Simulation summary

| compound | space group | theory | result |
|---|---|---|---|
| Al2CrLi2O8Sb | Cm | HSE06 | computed band gap 4.31 eV |
| C8H30N4O12P4 | P-1 | r²SCAN+rVV10 shifted to the HSE06 gap | refractive index at 589 nm (at 29° from b) 1.62; refractive index at 589 nm (at 21° from a) 1.63; refractive index at 589 nm (at 46° from c) 1.65 |
| Mg4Rh3Cu | I4/mmm | r²SCAN | field gradient Vzz (Mg) -0.39 ×10²¹ V/m²; field gradient's asymmetry (Mg) 0.31; quadrupole coupling size (Mg) 1.86 MHz; highest NQR line (Mg) 0.547 MHz; field gradient Vzz (Cu) -1.05 ×10²¹ V/m²; field gradient's asymmetry (Cu) 0.00 |
| C7H7Cl2CuNO | P-1 | r²SCAN+rVV10 | hole mass (at 20° from [110]) 11 m_e; hole mass (at 24° from [101]) 24 m_e; hole mass (at 11° from [1−1−1]) 37 m_e |